- cubic BaTiO₃: PBEsol calculated bandgap energy 1.79 eV; vs experiment: band gap = 3.41 eV (thermal gap from high-temperature equilibrium conductivity (above 600 C), conductivity minimum vs PO2)